Calculated properties

r2SCAN meta-GGA predicts that orthorhombic Sr2SnO4 (space group Pbam) has a net moment of 0.00 μB/atom.